First-principles data

cubic Sc2O3 [Ia-3], Al on Sc's site next to Zr on Sc's site, charge -1, C1 symmetry
functional: r2SCAN
average distance between the defect Al and its 3 neighbouring O atoms in a supercell of 80 lattice sites sampled at a single k-point: 1.928 angstrom
total magnetic moment (spin contribution): 0 Bohr magnetons